First-principles data

When Fe₃W(PO₄)₆ (space group R3) is calculated with r2SCAN+U, the volume is 13.4 Å³/atom.

When Co₂ClF₃ (space group C2/m) is calculated with r2SCAN+U+rVV10, the hole mass (along b) is 0.56 m_e.

We ran r2SCAN on SrPdGa₂ (space group R-3m) and found that its interband ε2 (0.5 eV) is 51, its interband ε2 (0.75 eV) is 32, its interband ε2 (1 eV) is 21, its interband ε2 (1.25 eV) is 11, its interband ε2 (1.5 eV) is 7.9 and its interband ε2 (2 eV) is 4.7.

When Y₅CSe₄ (space group I4/mmm) is calculated with r2SCAN, the wavelength (dip in reflectance) is 390 nm and the reflectance (dip in reflectance) is 19 %.

When BaAg₂Ga₃ (space group Cmcm) is calculated with r2SCAN, the width of hyperbolic range is 0.00 eV and the mean interband ε2 from 800 to 2500 nm is 39.

We ran HSE06 on Tl₂MgMnO₆ (space group R3) and found that its computed least direct gap is 2.43 eV and its computed band gap with spin-orbit coupling is 2.42 eV.

When PdCuAu (space group I4mm) is calculated with r2SCAN, the states at Fermi level with spin-orbit coupling is 0.29 per eV per atom.

When PbReO₄F (space group C2/m) is calculated with r2SCAN+rVV10, the formation energy is -1.87 eV/atom.

We ran r2SCAN+rVV10 on CsRb₂Sb₂Br₉ (space group P-3m1) and found that its mean electron effective mass is 0.42 m_e.

We ran r2SCAN+rVV10 on Rb₃CeSc₂Se₆ (space group C2/m) and found that its mean Bader charge (Rb) is 0.78 e, its mean Bader charge (Ce) is 1.80 e, its mean Bader charge (Sc) is 1.83 e and its mean Bader charge (Se) is -1.30 e.

We ran r2SCAN on Pr(SO₄)(OH) (space group P2₁/c) and found that its distance to the next valence band is 0.00 eV.

We ran r2SCAN on Mg₂BN₂Br (space group C2/c) and found that its mean electron effective mass is 0.36 m_e.

When Ca₃Sn₂O₇ (space group Cmc2₁) is calculated with r2SCAN, the distance to the next valence band is 0.00 eV.

When GdNiBC (space group P4/nmm) is calculated with r2SCAN, the field gradient Vzz (Gd) is 8.55 ×10²¹ V/m², the field gradient's asymmetry (Gd) is 0.00, the quadrupole coupling size (Gd) is 262 MHz, the highest NQR line (Gd) is 131 MHz, the field gradient Vzz (Ni) is 2.80 ×10²¹ V/m² and the field gradient's asymmetry (Ni) is 0.00.

We ran r2SCAN on Sr₃YIn₄ (space group P4/mmm) and found that its states at the Fermi level per eV per atom of its element (Sr 4d) is 0.40, its states at the Fermi level per eV per atom of its element (Y 4d) is 0.89, its states at the Fermi level per eV per atom of its element (In 5s) is 0.043 and its states at the Fermi level per eV per atom of its element (In 5p) is 0.50.

When ScHf₂TiP₄ (space group P2/m) is calculated with r2SCAN, the plasma frequency is 3.52 eV, the rms Fermi velocity is 4.89 ×10⁵ m/s, the resistivity times mean free path is 21.4 ×10⁻¹⁶ Ω m², the lowest plasma frequency is 2.66 eV, the highest plasma frequency is 3.99 eV and the resistivity times mean free path along best axis is 17.0 ×10⁻¹⁶ Ω m².

We ran HSE06 on BaAg₆Se₄ (space group I4/mmm) and found that its computed least direct gap is 0.23 eV, its computed band gap with spin-orbit coupling is 0.13 eV and its computed least direct gap with spin-orbit coupling is 0.14 eV.

When BaAgAuS₂ (space group Cmme) is calculated with r2SCAN, the nearest neighbours (Au–S) is 2.34 Å, the nearest neighbours (Ag–S) is 2.74 Å and the nearest neighbours (Ba–S) is 3.20 Å.

When SrSc₃(BO₃)₄ (space group R32) is calculated with r2SCAN, the quadrupole coupling size (Sc) is 11.1 MHz and the highest NQR line (Sc) is 2.25 MHz.

We ran r2SCAN on Sc2TiGa9 (space group P4/mmm) and found that its interband ε2 (3 eV) is 19 and its interband ε2 (5 eV) is 11.

When SrCaLa2Te4 (space group P2/m) is calculated with r2SCAN+rVV10, the unscreened plasma energy of free electrons is 3.52 eV, the least unscreened plasma energy over polarisations is 3.04 eV, the lowest plasmon is 1.32 eV, the width of clear window above plasmon is 0.00 eV, the sunlight absorbed by an opaque piece is 68 % and the daylight through a 10 nm film is 82 %.

We ran r2SCAN on SrAu₆In₂Al₂ (space group C2/m) and found that its volume is 20.4 Å³/atom.

When Sn₅SbTe₄ (space group I4/m) is calculated with r2SCAN+rVV10, the band centre from the Fermi level (filled shells, Sb 5p) is -2.77 eV, the electrons per atom (filled shells, Te 5s) is 1.8, the band centre from the Fermi level (filled shells, Te 5s) is -11.44 eV, the electrons per atom (filled shells, Te 5p) is 4.3 and the band centre from the Fermi level (filled shells, Te 5p) is -2.98 eV.

When double perovskite La₂MnCrO₆ is calculated with r2SCAN+U, the electrons per atom (filled shells, La 5d) is 1.1, the band centre from the valence band top (filled shells, La 5d) is -4.07 eV, the electrons per atom (filled shells, La 4f) is 0.2, the band centre from the valence band top (filled shells, La 4f) is -3.09 eV, the electrons per atom (filled shells, Mn 3d) is 4.9 and the band centre from the valence band top (filled shells, Mn 3d) is -4.28 eV.

We ran r2SCAN on Ca₁₃Rh₂ (space group P-1) and found that its resistivity times mean free path along worst axis is 27.9 ×10⁻¹⁶ Ω m².

We ran r2SCAN on YPd2In2 (space group P21/m) and found that its volume is 21.3 Å³/atom.

We ran r2SCAN on Au₂InTe (space group P4/mmm) and found that its electrons per atom (filled shells, Au 5d) is 9.6, its band centre from the Fermi level (filled shells, Au 5d) is -4.64 eV, its electrons per atom (filled shells, In 5s) is 1.6, its band centre from the Fermi level (filled shells, In 5s) is -4.99 eV, its electrons per atom (filled shells, In 5p) is 1.8 and its band centre from the Fermi level (filled shells, In 5p) is -3.68 eV.

We ran r2SCAN on Sr₂AuIn₃ (space group Fmmm) and found that its plasma frequency is 4.18 eV, its rms Fermi velocity is 6.92 ×10⁵ m/s, its resistivity times mean free path is 20.8 ×10⁻¹⁶ Ω m², its lowest plasma frequency is 3.41 eV, its highest plasma frequency is 5.37 eV and its resistivity times mean free path along best axis is 12.7 ×10⁻¹⁶ Ω m².

We ran r2SCAN+rVV10 on Rb₆O₂Se (space group C2/m) and found that its energy above hull is 74 meV/atom, its cohesive energy is 2.59 eV/atom and its density is 3.12 g/cm³.

We ran r2SCAN on RuIr₂Ga₄ (space group I4/mmm) and found that its interband ε2 (3 eV) is 12 and its interband ε2 (5 eV) is 5.9.

When ordered Cs₁.₅Rb₀.₅CoCl₄ (space group P-3m1) is calculated with r2SCAN+U+rVV10, the field gradient Vzz (Rb) is -4.07 ×10²¹ V/m², the field gradient's asymmetry (Rb) is 0.00, the quadrupole coupling size (Rb) is 13.1 MHz, the highest NQR line (Rb) is 6.56 MHz, the field gradient Vzz (Co) is 0.97 ×10²¹ V/m² and the field gradient's asymmetry (Co) is 0.00.

We ran r2SCAN+rVV10 shifted to the HSE06 gap on TeOF2 (space group P21) and found that its onset of direct absorption at 1 per μm is 5.70 eV, its computed onset above band gap is 0.01 eV, its onset of direct absorption at 10 per μm is 6.09 eV, its direct absorption at 589 nm is 0.00 per μm and its efficiency of an ideal solar cell 0.5 μm thick by direct absorption is 0.0 %.